Calculated properties

r2SCAN+rVV10 predicts that the reaction ZrCl4 → ZrCl3* + Cl* (dissociative adsorption) on bare β-Si3N4(0001) (1.50 nm² cell) has a vacuum-aligned highest occupied eigenvalue of the initial slab of -6.21 eV and a lowest unoccupied orbital energy of the unreacted slab on the vacuum scale of -3.34 eV.
r2SCAN+rVV10 predicts that the etch step (*Ge)SiH(OH)2 → *GeH + Si(OH)2(g) (Si(OH)2 leaving) on Ge(111) surface with each topmost Ge atom bonded to one H atom (cell area 1.25 nm²) (remark: its k-points omit Γ, so the gap may be too wide) has a pre-reaction highest occupied energy level of the slab with respect to vacuum of -5.02 eV, a slab conduction band minimum (CBM) including surface states, relative to vacuum, before reaction of -3.53 eV, a vacuum-referenced energy of the slab's highest occupied state after reaction and desorption of any volatile product of -4.69 eV and a vacuum-referenced energy of the slab's lowest unoccupied state after reaction and desorption of any volatile product of -3.20 eV.
r2SCAN+rVV10 predicts that the etch step (*Ge)2(*SiH)Ge• + HF(g) → (*Ge)2(*SiH)GeF + H(g) (the dangling bond taking F from HF) on (100)-oriented Si0.5Ge0.5 with a 2×1 surface whose dimer atoms each carry one H (cell area 1.22 nm²) (remark: its k-points omit Γ, so the gap may be too wide; one random arrangement of the alloy) has a pre-reaction highest occupied energy level of the slab with respect to vacuum of -5.01 eV, a slab conduction band minimum (CBM) including surface states, relative to vacuum, before reaction of -4.12 eV, a vacuum-referenced energy of the slab's highest occupied state after reaction and desorption of any volatile product of -5.38 eV and a vacuum-referenced energy of the slab's lowest unoccupied state after reaction and desorption of any volatile product of -3.73 eV.
r2SCAN+rVV10 gives the reaction O-H* + AlMe3 → O-AlMe2* + CH4 (first ligand exchange) on 4H-SiC(0001), with one OH on each top Si atom (0.98 nm² cell) (remark: on the hexagonally stacked one of this polytype's two terraces) a vacuum-aligned highest occupied eigenvalue of the initial slab of -5.79 eV, a lowest unoccupied orbital energy of the unreacted slab on the vacuum scale of -3.01 eV and an out-of-plane dipole moment change per cell from the starting surface to the transition state (outward positive) of -0.08 e Å.
r2SCAN+rVV10 gives the reaction O-AlEt(OH)* + H2O → O-Al(OH)2* + C2H6 (co-reactant's ligand exchange; following O-H* + AlEt3 → O-AlEt2* + C2H6 and then O-AlEt2* + H2O → O-AlEt(OH)* + C2H6; the grafted Al is bonded to one O and one OH of the surface) on α-cristobalite SiO2(101) surface with 4.9 single silanol groups/nm² (cell area 1.63 nm²) a vacuum-aligned highest occupied eigenvalue of the initial slab of -6.40 eV, a lowest unoccupied orbital energy of the unreacted slab on the vacuum scale of -1.46 eV and an out-of-plane dipole moment change per cell from the starting surface to the transition state (outward positive) of 0.07 e Å.
r2SCAN+rVV10 predicts that the reaction O-H* + (O)2TaCl3* → (O)3TaCl2* + HCl (later ligand exchange; following O-H* + TaCl5 → O-TaCl4* + HCl and then O-H* + O-TaCl4* → (O)2TaCl3* + HCl; the grafted Ta is bonded to two O and one OH of the surface) on hydroxylated α-Al2O3(0001) slab carrying 15.3 bridging OH groups per square nanometre (cell area 1.37 nm²) has a vacuum-aligned highest occupied eigenvalue of the initial slab of -6.95 eV, a lowest unoccupied orbital energy of the unreacted slab on the vacuum scale of -3.16 eV, a vacuum-referenced highest occupied level of the reacted slab once any volatile product has desorbed of -6.91 eV and a vacuum-referenced LUMO level of the slab after the step and desorption of any gaseous product of -2.76 eV.
r2SCAN+rVV10 gives the etch step (*N)(*O)2Si(NH2) + HF(g) → (*N)(*O)SiF(NH2) + *OH (HF breaking the Si-O back bond, with a neighbouring group of the surface as the proton's relay) on amorphous Si2N2O terminated with 1.7 NH2, 3.4 OH and 3.4 NH groups per nm² (at the Si atom initially bonded to two O (1.63, 1.64 Å) and two N (1.71, 1.72 Å), 1.63 Å bond cleaved, 1.18 nm² surface cell) (remark: one patch of a glass that a learned potential made; one site of one small amorphous model; the surface is metastable, as it has a lower form) a pre-reaction highest occupied energy level of the slab with respect to vacuum of -5.58 eV and a slab conduction band minimum (CBM) including surface states, relative to vacuum, before reaction of -1.14 eV.
HSE06-D3(BJ)//r2SCAN+rVV10 gives CrF3(01-12) at its fivefold site (1.27 nm² supercell) a slab VBM vs. vacuum of -9.53 eV and a slab E_C relative to the vacuum level of -5.90 eV.